Relaxed structures from a DFT study of Mg on B's site next to Si on B's site in BN (P63/mmc); at the measured lattice

They can include metastable forms, forms that only their symmetry keeps from distorting, and reference structures, such as a clean host or a free molecule. Many lattices were held, and may come from another functional. Learned potentials proposed many of the starting structures, and made any amorphous part.

A supercell with the defect (82 B, 1 Mg, 84 N and 1 Si atoms), relaxed in r2SCAN:
168
Lattice="-8.764 6.5056 -6.661 -8.764 6.5056 6.661 8.764 6.5056 -6.661" pbc="T T T"
N -1.269 13.901 -11.632
N 0.196 11.44 -11.176
Mg -1.464 12.231 -10.743
N -1.275 12.29 -8.45
N -6.277 12.289 -8.36
B -6.278 13.736 -8.356
N -5.024 14.459 -8.355
B -6.28 9.395 -8.331
B -3.778 9.394 -8.325
B -1.264 9.394 -8.305
B 1.238 9.401 -8.311
B 3.74 9.41 -8.341
N -5.026 10.121 -8.339
N -2.521 10.121 -8.314
N -0.016 10.12 -8.28
N 2.488 10.125 -8.328
B -5.033 11.563 -8.347
B -2.537 11.556 -8.319
B 0.002 11.558 -8.35
N -3.774 12.29 -8.348
B -3.777 13.741 -8.342
B -1.269 13.756 -8.343
N -2.523 14.461 -8.33
B -5.026 15.907 -8.345
N -6.276 16.627 -8.337
Si 5.043 5.765 -5.884
N 5.023 7.362 -5.354
B 3.751 8 -5.162
N -6.201 5.045 -5.054
B 2.457 5.774 -5.146
N 2.507 7.23 -5.129
B 6.306 8.077 -5.146
N -7.447 15.859 -5.069
N -4.966 15.886 -5.053
B -6.217 16.612 -5.061
N -3.726 5.05 -5.036
N -1.246 5.052 -4.98
N 1.229 5.053 -4.989
B -4.979 5.773 -5.041
B -2.491 5.776 -5.003
B -0.009 5.78 -4.979
N -4.992 7.221 -4.997
N -2.492 7.221 -4.995
N 0.006 7.225 -4.997
B -6.263 7.934 -4.965
B -3.748 7.94 -4.993
B -1.246 7.945 -4.989
B -8.769 7.987 -4.961
B 1.256 7.951 -5.03
N -8.732 9.446 -5.033
N -6.241 9.391 -4.991
N -3.74 9.386 -4.984
N -1.244 9.389 -4.982
N 1.254 9.395 -4.991
N 3.75 9.431 -5.027
B -7.485 10.135 -5.011
B -4.993 10.104 -4.991
B -2.494 10.108 -4.981
B 0.004 10.113 -4.976
B 2.498 10.132 -4.982
B -9.988 10.167 -5.037
N -9.993 11.601 -4.993
N -7.479 11.576 -5.005
N -4.982 11.551 -4.992
N -2.489 11.553 -4.986
N 0.004 11.556 -4.964
B -8.733 12.299 -4.992
B -6.228 12.282 -5.01
B -3.737 12.275 -4.997
B -1.242 12.278 -4.968
N -8.727 13.728 -4.979
N -6.218 13.716 -5.035
N -3.73 13.719 -5.001
N -1.241 13.722 -4.974
B -7.469 14.438 -5.042
B -4.977 14.447 -5.033
B -2.486 14.448 -4.991
N -7.505 7.22 -4.888
B -9.983 14.447 -4.945
N -9.972 15.868 -4.914
B -7.472 5.736 -4.825
B -8.676 16.601 -4.849
B -2.519 2.902 -1.674
B -0.017 2.892 -1.666
N -3.772 3.62 -1.685
N -1.269 3.617 -1.686
N 1.235 3.615 -1.679
B -6.275 5.066 -1.65
B -3.771 5.067 -1.681
B -1.268 5.063 -1.688
B 1.233 5.06 -1.689
N -5.024 5.788 -1.664
N -2.52 5.787 -1.687
N -0.016 5.785 -1.691
B -5.024 7.233 -1.668
B -2.518 7.232 -1.685
B -0.015 7.23 -1.689
N -6.277 7.956 -1.658
N -3.772 7.957 -1.679
N -1.267 7.954 -1.691
N 1.237 7.952 -1.691
B -11.286 9.406 -1.675
B -8.783 9.402 -1.665
B -6.281 9.397 -1.667
B -3.767 9.397 -1.654
B -1.261 9.397 -1.675
B 1.237 9.399 -1.67
N -12.537 10.123 -1.679
N -10.033 10.124 -1.672
N -7.529 10.123 -1.667
N -2.52 10.124 -1.658
N -0.015 10.122 -1.664
B -15.041 11.567 -1.658
B -12.538 11.569 -1.672
B -10.034 11.569 -1.679
B -7.535 11.566 -1.679
N -13.788 12.29 -1.665
N -11.284 12.292 -1.672
N -8.779 12.291 -1.68
B -13.79 13.734 -1.66
B -11.285 13.736 -1.664
B -8.78 13.736 -1.668
B -6.28 13.741 -1.654
N -15.041 14.458 -1.658
N -12.537 14.459 -1.662
N -10.031 14.458 -1.652
N -7.526 14.46 -1.663
N -5.023 14.462 -1.65
N -7.528 5.788 -1.619
B -7.527 7.231 -1.648
N -8.782 7.955 -1.646
N -5.023 10.127 -1.641
B -0.011 11.566 -1.647
N -6.274 12.292 -1.649
N -1.268 12.292 -1.638
B -1.261 13.736 -1.62
N -2.522 14.46 -1.634
B -2.476 11.547 -1.494
B -5.055 11.552 -1.54
B -3.771 13.779 -1.538
N -3.777 12.299 -1.225
N -2.419 11.377 1.089
N -5.123 11.503 1.302
B -2.467 10.037 1.459
B -5.029 10.071 1.517
N -2.503 2.998 1.565
B -3.759 3.667 1.619
N -3.767 9.356 1.558
B -12.494 10.112 1.63
N -6.265 5.065 1.706
N -3.758 5.096 1.676
B -7.514 5.777 1.71
B -5.014 5.792 1.704
B -2.49 5.801 1.681
N -7.516 7.218 1.717
N -5.016 7.224 1.712
N -2.491 7.232 1.698
B -8.76 7.942 1.703
B -6.267 7.936 1.713
B -3.756 7.933 1.675
N -11.247 9.385 1.663
N -8.762 9.386 1.699
N -6.276 9.374 1.679
B -10.007 10.113 1.683
B -7.518 10.109 1.684
N -7.528 5.784 5.008
B -7.529 7.228 5.015
N -8.781 7.953 5.009
